{"formula": "Hf3Co2Au3", "sg": "P-62m", "xc": "vdW-DF-C09", "remark": "doubtful: it includes the strain energy of another functional's geometry", "formation energy [eV per atom]": -0.54}
{"formula": "Bi1 La3 Sb3 Y1", "sg": "Immm, #71", "xc": "MACE-MPA-0 (machine-learned potential)", "formation energy [eV per atom]": -1.18}
{"formula": "Al2 Ga8 Ir1 Rh1", "sg": "I422, #97", "xc": "SCAN", "remark": "doubtful: it includes the strain energy of another functional's geometry", "formation energy [eV per atom]": -0.40}
{"formula": "YZnNiGe2", "sg": "I-4m2", "xc": "r2SCAN+rVV10", "formation energy [eV per atom]": -0.62}
{"formula": "Al1 N2 W1", "sg": "P3m1, #156", "xc": "PET-OMAD-S (machine-learned potential)", "formation energy [eV per atom]": -0.79}
{"formula": "lithium hafnium chloride", "sg": "R-3, #148", "case": "two-dimensional structure, 1-layer", "xc": "rVV10", "formation energy [eV per atom]": -2.00}
{"formula": "WSi2C3", "sg": "I-4m2", "xc": "DFT (LDA)", "remark": "doubtful: it includes the strain energy of another functional's geometry", "formation energy [eV per atom]": 0.27}
{"formula": "S6 Se4 Sn5", "sg": "C2/m, #12", "xc": "DFT (LDA)", "remark": "doubtful: it includes the strain energy of another functional's geometry", "formation energy [eV per atom]": -0.41}
{"formula": "Al2 Ga1 P2 Sb1", "sg": "I-4m2, #119", "xc": "WC", "remark": "doubtful: it includes the strain energy of another functional's geometry", "formation energy [eV per atom]": -0.32}
{"formula": "Hf1 Mg1 Ni1", "sg": "P-62m, #189", "xc": "AM05", "remark": "doubtful: it includes the strain energy of another functional's geometry", "formation energy [eV per atom]": -0.14}
{"formula": "In2 Mg1 Sr2", "sg": "P4/mbm, #127", "xc": "vdW-DF2", "remark": "doubtful: it includes the strain energy of another functional's geometry", "formation energy [eV per atom]": -0.30}
{"formula": "KRb2SnPbCl8", "sg": "P-1", "xc": "TM", "remark": "doubtful: it includes the strain energy of another functional's geometry", "formation energy [eV per atom]": -1.53}